Simulation summary

With PBE0-D3(BJ)/SMD//B3LYP-D4, we obtain for wet-chemical oxidation by aqueous HO2⁻ of the Ge-H bond in Ge(GeH3)(OH)2-H (cluster model for germanium) (3 further explicit waters, etchant at 1 mol/L, multistep oxidation) (remark: this method missed its lab check; the change with temperature is unreliable; ωB97M-V's barriers for Ge and SiGe are far above those from measured etch rates) a log10 of the Eyring rate per bond in s⁻¹ (80 °C, 1 mol/L of etchant) of -2.1.
With ωB97M-V//ωB97X-D3(BJ), we obtain for the gas-phase dissociative ionization e⁻ + GaMe(hfac) → Ga(hfac) + CH3⁺ + 2 e⁻ (hfac: hexafluoroacetylacetonato) (remark: not checked against measurements) a thermochemical threshold energy at 0 K of 11.07 eV.
Calculations on Tc on Si's site in β-Si3N4 [P63/m] (charge -1) with DFT (r2SCAN) (remark: such values missed their lab check) yield an initial-state N 1s binding-energy shift from the perfect crystal (one atom 1.9 Å from the defect's centre) of -0.61 eV, an initial-state N 1s binding-energy shift from the perfect crystal (mean over 2 atoms 2.0 Å from the defect's centre) of -1.32 eV, an initial-state N 1s binding-energy shift from the perfect crystal (one atom 2.1 Å from the defect's centre) of -1.15 eV, an initial-state N 1s binding-energy shift from the perfect crystal (one atom 2.6 Å from the defect's centre) of 0.24 eV, an initial-state N 1s binding-energy shift from the perfect crystal (one atom 3.3 Å from the defect's centre, the lower in value of 2 sorts there) of -0.51 eV and an initial-state N 1s binding-energy shift from the perfect crystal (mean over 2 atoms 3.3 Å from the defect's centre, the higher in value of 2 sorts there) of -0.30 eV.
With PBEsol ΔSCF on HSE06 geometries, we obtain for an O atom (bonded to 3 Ga at 1.92 to 2.23 Å and 1 Al at 1.94 Å; 0.1 Å from the defect's centre; 1.4 Å into the Al0.25Ga0.75N from the interface at the Ga face (0001) of Al0.25Ga0.75N) at an N vacancy (charge +3; 1.5 Å into the Al0.25Ga0.75N from the interface at the Ga face (0001) of Al0.25Ga0.75N) in a stack of Al0.25Ga0.75N(0001)–Al2O3 interface structure (remark: atoms' shifts narrowly missed their lab check; one small model of the interface; the glass has partly ordered; includes a wider rearrangement of the stack; atoms move off their sites) a final-state (screening) part of the O 1s shift (relative to the same atom without the defect) of -0.78 eV.
With r2SCAN with HSE06 band edges, we obtain for Er on Ti's site in rutile TiO2 [P42/mnm] (with the pure elements as reservoirs) (remark: the guest's 4f shell is frozen; not checked against measurements) a formation energy with Fermi level in mid gap of 0.85 eV and a most stable charge with Fermi level in mid gap of -1 e.
Calculations on a vacancy on the aluminum sublattice in cubic Al2Pt [No. 225] with DFT (r2SCAN) (remark: this method missed its lab check on diffusion in compounds) yield an effective formation energy (stoichiometric crystal at 300 °C) of 2.07 eV.
With r2SCAN-D4//ωB97X-D3(BJ), we obtain for gaseous Ni(OH)2⁺ (quartet, cation of: dihydroxonickel) (remark: the doublet is spin-contaminated, so the true gap may differ much) an electronic energy of the doublet relative to the quartet of 0.42 eV.
With r2SCAN+rVV10//rev-vdW-DF2, we obtain for the reaction HCl* → Cl* + H* on Si-terminated tetragonal MoSi2(112) precovered with 8.1 Cl per nm² (1.24 nm² cell) (remark: the same calculation in rev-vdW-DF2 missed its lab check on clean surfaces' barriers; the surface itself rearranges; the layer rearranges into a lower form than its reference; the layer has a lower arrangement that the search missed; counts from the reactant's rearranged layer; the top may be too high, as its layer is in a higher form than the reactant's; may include a further rebuilding of the surface) an activation barrier from the adsorbed reactant of 0.73 eV.
With PBE0-D3(BJ)/SMD//B3LYP-D4, we obtain for aqueous Si-Ge scission with HF2⁻ as the etching species (Si(GeH3)(OH)2-GeH3 cluster for SiGe) (3 further explicit waters, etchant at 1 mol/L, associative path) (remark: this method missed its lab check) a Gibbs energy of the product complex relative to the separated reactants (25 °C) of -76.1 kJ/mol.
With DFT-LDA, we obtain for antipolar orthorhombic (Pbca) Hf0.5Zr0.5O2 with Gd on 6.25% of the cation sites and compensating vacancies on 1.56% of the O sites (clamped to the polar phase's (001) plane at +1% biaxial strain, in its own lowest orientation, one quasi-random Hf15Zr15Gd2O63 cell) (remark: not checked against measurements) a shortest edge of the pseudocubic cell of 4.954 Å, a middle edge of the pseudocubic cell of 5.065 Å and a longest edge of the pseudocubic cell of 5.265 Å.
With hybrid DFT (HSE06), we obtain for the hydrogen–oxygen complex (H_i–O_i) in A-type La2O3 (charge 0, spin 1/2, about Cs symmetry, nucleus: H with 1 O at 1.00 Å and 3 La at 2.70 to 2.81 Å, part of the defect, 3.08 Å from the atom with the most spin) (remark: this charge is never the stable one) an isotropic ¹H hyperfine coupling a of -9.01 MHz, an axial ¹H hyperfine coupling b (A∥ = a + 2b) of 14.1 MHz, a net spin on the atom (in its Voronoi cell) of 0.013 electrons, a net s spin on the atom (in its PAW sphere) of -0.002 electrons and a net p spin on the atom (in its PAW sphere) of 0.003 electrons.
Calculations on scission of surface-bound CH3C(C)C(C)(CH3)O into surface-bound CH3C(C)C(CH3)O and a carbon adatom on Ru(0001) with r2SCAN+rVV10//rev-vdW-DF2 (remark: not checked against measurements) yield a reaction energy (each species adsorbed separately) of -0.65 eV.
With r2SCAN+rVV10, we obtain for one Pd atom on free-standing monolayer h-BN with a single B vacancy whose 3 rim atoms are replaced by O (remark: not checked against measurements) a barrier to pass through the sheet from where it lands of 2.41 eV.
Calculations on the reaction Si-O + HBr → Si-Br + H-O of one molecule with one Si-O bond in organosilicate glass (SiCOH) with one methyl group to each Si (modelled as Si22C22O33H66) (at one 1.63 Å bond picked as typical, with the attacked Si bonded to 3 O and 1 C, and the leaving O to 2 Si at an angle of 148° to the bond) with PBE0-D3(BJ) on r2SCAN+rVV10 geometries (remark: the same calculation in r2SCAN+rVV10 missed its lab check on reaction energies; the glass is a bond-switching model) yield a reaction energy (from the free gas and the empty glass, negative if favourable) of 0.43 eV.
Calculations on a w-AlN(0001) parallel-plate capacitor (IrAl(110) plates, shorted, V = 0) (8 cation planes thick, CsCl-type IrAl strained to fit the film, abrupt single-domain model) with r2SCAN+rVV10 (remark: not checked against measurements; the electrode is strained by up to 5.8%) yield an out-of-plane polarization in the film's middle as a share of the bulk's of 100 %.
With r2SCAN on r2SCAN+rVV10 geometries, we obtain for Y in place of Hf paired with a vacancy of O at the 180° domain wall on (010) in polar orthorhombic (Pca21) HfO2 (with the tetragonal pattern kept and the polar layers in register, charge +1, defect at (0, 0, 0) and (0.25, -0.25, 0.25) of the non-polar parent's cell, 3-fold O site, one defect per 53 Å² of wall) (remark: not checked against measurements; the wall slides freely from some places; the wall is held partway through a step, so it depends on the defects' spacing; uncorrected for its images' field, which can attract the wall) a binding energy to the wall (positive if they attract) of 0.430 eV.
With PBEsol on r2SCAN+rVV10 geometries, we obtain for a (110) superlattice of rock-salt SrO and BaO (3 and 1 cation planes in turn, stress-free, space group Pmmm, pseudocubic axes a ≤ b) (remark: not checked against measurements) a mean Born effective charge of O along a of -2.53 e, a mean Born effective charge of O along b of -2.53 e and a mean Born effective charge of O along c of -2.54 e.
Calculations on the sublimation 1/2 Ga2(C5H10N)2H4(s) → GaC5H12N(g) (C5H10N has SMILES C1CC[N-]CC1) (molecular crystal, space group P21/c, 2 formula units per primitive cell) with r2SCAN+rVV10//rev-vdW-DF2 (remark: the same calculation in rev-vdW-DF2 missed its lab check on differences between like compounds) yield a static sublimation energy (no vibrations) of 156.4 kJ/mol and a sublimation enthalpy at 298 K of 150.4 kJ/mol.
Calculations on gaseous CoCl2Br (name: bromodichlorocobalt) with PBE0-D3(BJ)//ωB97X-D3(BJ) (remark: the triplet is spin-contaminated, so the true gap may differ much) yield an electronic energy of the triplet relative to the quintet of 0.68 eV.
Calculations on Hf(MeCp)(NH2) adsorbed on Hf/N-terminated HfN(100) with optB88-vdW//rev-vdW-DF2 (remark: the same calculation in rev-vdW-DF2 missed its lab check; the program warned about an electronic state) yield a formation energy (against Hf(s), CH4(g), NH3(g) and H2(g)) of 3.08 eV.
With TASK, we obtain for oxygen vacancy (V_O) in the vicinity of the Al2O3/Si(001) interface (3.8 Å into the amorphous Al2O3 from interface 2, the lower (001) face of Si against Al2O3, at a site bonded to 3 Al) (remark: one site in one model; a metastable level in HSE06; includes a wider rearrangement of the stack; not converged with the cell's size; an unsure charge correction; a lower structure may be missing; the same calculation in HSE06 missed its lab check) a transition level above valence band of Si (+2/+1) of 0.94 eV.
With ωB97M-V//ωB97X-D3(BJ), we obtain for gaseous Rh(acac)2 (name: bis(acetylacetonato)rhodium) a Rh 4d share of the extra electron's orbital in the relaxed anion of 81 %, a Rh 5s share of the extra electron's orbital in the relaxed anion of 14 % and a root-mean-square radius of the extra electron's orbital in the relaxed anion of 1.3 Å.
With r2SCAN on r2SCAN+rVV10 geometries, we obtain for an unsupported (110) nanosheet comprising 8 cationic layers of orthorhombic Pca21-ZrO2 (polar axis c, with 3 NH3 taken up on each face per 37 Å² cell) (remark: not checked against measurements) a surface energy (mean of both faces, relative to the crystal and free NH3 at 0 K) of 0.29 J/m², an energy relative to the bulk monoclinic (P21/c) phase and free NH3 at 0 K of 133.6 meV per cation, an energy of the crystal that it was cut from relative to the bulk monoclinic (P21/c) phase of 50.0 meV per cation and an energy change from the bare film (per NH3 taken up, negative if favorable) of -1.056 eV.
With r2SCAN-D4//ωB97X-D3(BJ), we obtain for the gas-phase dissociative ionization e⁻ + CF2CFCF2 → C2F3⁺ + CF2 + 2 e⁻ (parent molecule: pentafluoroallyl radical) (remark: not checked against measurements; a ground state's spin is unsure) a thermochemical threshold energy at 0 K of 13.24 eV.
With r2SCAN+rVV10//rev-vdW-DF2, we obtain for the surface dissociation step CHCCHCCH* + * → CHCCHCC* + H* on Al/Co-terminated CoAl(110) (remark: the same calculation in rev-vdW-DF2 missed its lab check; the slab's lower magnetic state isn't used) an activation barrier from the adsorbed reactant of 0.86 eV.
With RPBE at r2SCAN's lattice, we obtain for the carbon–magnesium complex (C_Al–Mg_Al) in alpha-Al2O3 [No. 167] (charge 0, C1 symmetry, local vibrational mode: the 2nd highest of 3) (remark: its lab check passed, but had no case like this) a harmonic wavenumber of 1336 cm-1.
Calculations on a Ga atom (bonded to 4 O; 2.92 Å from the defect) at an O vacancy (charge +2; the missing O was bonded to 1 In, 1 Ga and 1 Zn; nearest metals Zn at 1.7 Å, In at 2.1 Å, Ga at 2.9 Å, Zn at 3.2 Å and Zn at 3.5 Å) in amorphous InGaZnO4 quenched at 270 K/ps with LAK on r2SCAN geometries (remark: such values missed their lab check; a learned potential made the glass; includes a lasting rearrangement of the glass) yield a quadrupole coupling C_Q of ⁷¹Ga of -13.8 MHz.
Calculations on the dipolar dissociation (DD) channel e⁻ + NbO2Cl → Cl⁻ + [NbO2]⁺ + e⁻ (gas phase) with PBE0-D3(BJ)//ωB97X-D3(BJ) (remark: not checked against measurements) yield a thermochemical threshold energy at 0 K of 9.04 eV.
Calculations on gaseous GeH2(NH2)2 (name: diaminogermane) with CCSD(T)//ωB97X-D3(BJ) (remark: not checked against measurements) yield a vertical ionization energy of 9.75 eV and an adiabatic ionization energy of 8.78 eV.
With rev-vdW-DF2//r2SCAN+rVV10, we obtain for the reaction P (adatom) + Si (top layer) → P (top layer) + Si (adatom) (an adatom's exchange into the top layer) on clean silicon (001) 2×1 surface under an equibiaxial in-plane strain of +1.5% (2.44 nm² cell) (remark: not checked against measurements; a bare dimer is flat rather than buckled in some state; on this stretched face a flat dimer may be lower) an activation barrier of 0.84 eV and a reverse barrier of 0.28 eV.
With CCSD(T)//ωB97X-D3(BJ), we obtain for the gas-phase dissociative ionization e⁻ + Sb(SiMe3) → Sb + SiMe3⁺ + 2 e⁻ (remark: not checked against measurements) a thermochemical threshold energy at 0 K of 8.46 eV.
Calculations on a Zn atom (bonded to 4 O at 1.91 to 2.08 Å) in amorphous In-Ga-Zn oxide (In:Ga:Zn = 2:1:1) (defect-free, quenched sample 1) with DFT (r2SCAN) (remark: such values missed their lab check; a learned potential made the glass; the sign means little, as η is near 1) yield a quadrupole coupling C_Q of ⁶⁷Zn of -21.6 MHz and a field-gradient asymmetry η of 0.93.